Q: What does DFT (PBEsol) give for TiMo2Cr (P4/mmm)?
A: The elastic constant C13 is 156.8 GPa, the elastic constant C33 is 325.9 GPa, the elastic constant C44 is 70.20 GPa, the Poisson's ratio (Hill average) is 0.340, the longitudinal speed of sound in a polycrystal is 6.268 km/s and the transverse speed of sound in a polycrystal is 3.086 km/s.